Computed values

Compound & Symmetry & Case & Functional & Remark & Overall reaction energy per removed atom [eV] \\
\hline
(11$\bar{2}$0)-oriented α-AlF$_{3}$ & - & reaction Al* + 3 F* + 3 Hhfac(g) → Al vacancy + Al(hfac)3(g) + 3 HF(g) at a top Al atom (originally bonded to 5 F), surface area of 1.39 nm² per cell & ωB97M-V//r2SCAN+rVV10 & r2SCAN+rVV10 missed its lab check on which materials etch & 2.47 \\
fluorinated α-Al2O3(0001), with 15.3 F per nm² & - & reaction Al* + 3 F* + 2 SiCl4(g) → Al vacancy + AlFCl2(g) + 2 SiFCl3(g) at a top Al atom (originally bonded to 3 O and 3 F), 1.37 nm² cell & RPBE//r2SCAN+rVV10 & r2SCAN+rVV10 missed its lab check on which materials etch & 1.93 \\
(100) face of β-ZrF$_{4}$ & - & reaction Zr* + 4 F* + 4 Si(CH3)3(OCH3)(g) → Zr vacancy + Zr(OCH3)4(g) + 4 SiF(CH3)3(g) at a top Zr atom (originally bonded to 6 F), surface area of 1.54 nm² per cell & RPBE//r2SCAN+rVV10 & r2SCAN+rVV10 missed its lab check on which materials etch & 0.32 \\
periodic bulk crystal of LaF$_{3}$ & P-3c1 & etch reaction LaF3(s) + 3 Hacac(g) → La(acac)3(g) + 3 HF(g) & ωB97M-V//r2SCAN+rVV10 & only r2SCAN+rVV10 has a lab check's verdict & 3.75 \\